Calculated properties

W4TiC5 (P-6m2) by r2SCAN meta-GGA -> ρ 13.39 g/cm³, avg. NN distance rNN 2.181 Å, lattice parameter a 2.927 Å, lattice constant c 14.10 Å, Ti-site bond length averaged over the 6 nearest neighbours 2.229 Å
Mg₃Y₃RhSi₂ (No. 189) by r2SCAN meta-GGA -> ρ 4.330 g/cm³, avg. NN distance rNN 2.832 Å, lattice parameter a 7.208 Å, lattice constant c 4.250 Å, Rh-site bond length averaged over the 9 nearest neighbours 2.818 Å